Computed values

## amorphous SiO2 with 4.1 OH per 100 Å² of surface, full inhibitor layer of hexanethiol (bound by HexSH + OH* → C6H13S* + H2O), A = 1.45 nm², θ = 3.4 molecules nm⁻²
r2SCAN+rVV10 results
remark: one patch of a glass that a learned potential made; the full layer is unfavourable at 200 °C and 100 Pa; the slab has a lower form; this layer may not form
maximum pinhole diameter after loss of the most weakly bound molecule: 3.3 angstrom
fractional surface coverage by the molecules' van der Waals spheres: 1
diameter of the largest gap in the layer: 0.2 angstrom
mean molecular height above the surface, measured to the topmost atom: 5.7 angstrom

## amorphous HfO2 with 6.7 OH per nm², full inhibitor layer of tris(dimethylamino)(methyl)silane (bound by SiMe(NMe2)3 + H* → SiC5H15N2* + C2H7N), 1.19 nm² cell, 1.7 molecules per nm²
r2SCAN+rVV10 results
remark: one patch of a glass that a learned potential made; this layer may not form
maximum pinhole diameter after loss of the most weakly bound molecule: 7.4 angstrom
fractional surface coverage by the molecules' van der Waals spheres: 0.74
diameter of the largest gap in the layer: 3.2 angstrom
mean molecular height above the surface, measured to the topmost atom: 4.0 angstrom

## bare tungsten(110), full inhibitor layer of hexanethiol (bound by HexSH → C6H13S* + ½ H2), A = 1.48 nm², θ = 6.1 molecules nm⁻²
r2SCAN+rVV10 results
maximum pinhole diameter after loss of the most weakly bound molecule: 3.1 angstrom
fractional surface coverage by the molecules' van der Waals spheres: 0.99
diameter of the largest gap in the layer: 0.3 angstrom
mean molecular height above the surface, measured to the topmost atom: 10.6 angstrom

## wurtzite CoO(0001) with 5.7 bridging OH per nm² (a model of cobalt's native oxide), full inhibitor layer of aniline (bound by aniline + OH* → C6H6N* + H2O), 1.40 nm² cell, 3.6 molecules per nm²
r2SCAN+rVV10 results
remark: the layer with a gap isn't in its best packing
maximum pinhole diameter after loss of the most weakly bound molecule: 2.8 angstrom

## bare ruthenium(0001), full inhibitor layer of hexanethiol (bound by HexSH → C6H13S* + ½ H2), A = 1.57 nm², θ = 5.7 molecules nm⁻²
r2SCAN+rVV10 results
maximum pinhole diameter after loss of the most weakly bound molecule: 1.2 angstrom
fractional surface coverage by the molecules' van der Waals spheres: 0.99
diameter of the largest gap in the layer: 0.4 angstrom
mean molecular height above the surface, measured to the topmost atom: 10.6 angstrom

## amorphous Al2O3 with 7.2 OH per nm², full inhibitor layer of pentanenitrile (bound by BuCN + H* → C5H10N*), 1.11 nm² cell, 4.5 molecules per nm²
r2SCAN+rVV10 results
remark: one patch of a glass that a learned potential made; sensitive to the site; the slab has a lower form; this layer may not form
maximum pinhole diameter after loss of the most weakly bound molecule: 1.9 angstrom

## amorphous MoO3 surface bearing 4.1 OH groups per square nanometer, a model of the native oxide on Mo metal, full inhibitor layer of butanal (bound by butanal → C4H8O*), A = 1.46 nm², θ = 4.8 molecules nm⁻²
r2SCAN+rVV10 results
remark: one patch of a glass that a learned potential made; some protons have moved; this layer may not form
maximum pinhole diameter after loss of the most weakly bound molecule: 1.6 angstrom
fractional surface coverage by the molecules' van der Waals spheres: 0.93
diameter of the largest gap in the layer: 1.6 angstrom
mean molecular height above the surface, measured to the topmost atom: 3.8 angstrom

## bare cobalt(0001), full inhibitor layer of butylphosphonic acid (bound by BuPO3H2 → PC4H10O3* + ½ H2), A = 1.47 nm², θ = 5.4 molecules nm⁻²
r2SCAN+rVV10 results
maximum pinhole diameter after loss of the most weakly bound molecule: 1.6 angstrom
fractional surface coverage by the molecules' van der Waals spheres: 1
diameter of the largest gap in the layer: 0.0 angstrom
mean molecular height above the surface, measured to the topmost atom: 8.7 angstrom